CdZnSe2 in I-42d, point defect Eu(Cd) by r²SCAN+rVV10 with HSE06 band edges → unpaired electron number in the q = +1 state 6, unpaired electron number in the q = 0 state 7
aluminium vanadate (AlVO4) in P-1, point defect Vac(O), site multiplicity 2, Wyckoff letter i, coordinates 0.16, 0.37, 0.67 by r²SCAN with HSE06 band edges (remark: further charges may be stable) → unpaired electron number in the q = +2 state 0.00, unpaired electron number in the q = +1 state 1, unpaired electron number in the q = 0 state 0.00
rock-salt strontium selenide in Fm-3m, point defect Sr(i) by r²SCAN+rVV10 with HSE06 band edges (remark: further charges may be stable) → unpaired electron number in the q = +2 state 0.00, unpaired electron number in the q = +1 state 1
indium phosphide (InP), point defect Si(P) by r²SCAN+rVV10 with HSE06 band edges → unpaired electron number in the q = 0 state 1, unpaired electron number in the q = -1 state 0.00
AgBi3O2(PO4)2 in P1, Ag on Bi's site, site 1a at 0.18 0.59 0.07 by r²SCAN with HSE06 band edges (remark: further charges may be stable) → unpaired electron number in the q = -1 state 1, unpaired electron number in the q = -2 state 0.00
Sr2TaN3 in Cmc21, point defect Li(Sr) by r²SCAN with HSE06 band edges (remark: further charges may be stable) → unpaired electron number in the q = 0 state 1, unpaired electron number in the q = -1 state 0.00
alpha-Ga4GeO8, point defect O(i) by r²SCAN with HSE06 band edges → unpaired electron number in the q = +2 state 0.00, unpaired electron number in the q = +1 state 1, unpaired electron number in the q = 0 state 0.00, unpaired electron number in the q = -2 state 0.00
3R-molybdenum disulphide, point defect F(S), site at 0 0 0.42, multiplicity 3, Wyckoff letter a by r²SCAN+rVV10 with HSE06 band edges → unpaired electron number in the q = +1 state 0.00, unpaired electron number in the q = 0 state 1, unpaired electron number in the q = -1 state 0.00
lithium cyanamide (Li2CN2) in I4/mmm, point defect S(N) by r²SCAN with HSE06 band edges → unpaired electron number in the q = +1 state 0.00, unpaired electron number in the q = 0 state 1, unpaired electron number in the q = -1 state 0.00
YAl7N8 in Cm, point defect O(N), 4b site (0.03, 0.27, 0.2) by r²SCAN with HSE06 band edges → unpaired electron number in the q = +1 state 0.00, unpaired electron number in the q = 0 state 1, unpaired electron number in the q = -1 state 0.00
Ti3Sn7O20 in Cmmm, point defect V(Sn), crystallographic site 4l, atomic coordinates 0, 0.5, 0.1 by r²SCAN with HSE06 band edges → unpaired electron number in the q = +1 state 1, unpaired electron number in the q = 0 state 0.00, unpaired electron number in the q = -1 state 1, unpaired electron number in the q = -2 state 0.00, unpaired electron number in the q = -4 state 0.00
wolframite-type indium vanadate, vanadium-on-In antisite defect by r²SCAN with HSE06 band edges (remark: further charges may be stable) → unpaired electron number in the q = +2 state 0.00, unpaired electron number in the q = +1 state 1, unpaired electron number in the q = 0 state 2